First-principles data

orthorhombic ZrTa₂C₃ in Immm was studied in anisotropic Eliashberg theory in r2SCAN, where its superconducting temperature by anisotropic Eliashberg theory in r2SCAN equals 6.9 K.